Computed values

gas-phase reaction SbH2 → SbH + H
functional: ωB97M(2)//PBE0-D3(BJ)
enthalpy of bond dissociation at 298 K: 259.9 kJ/mol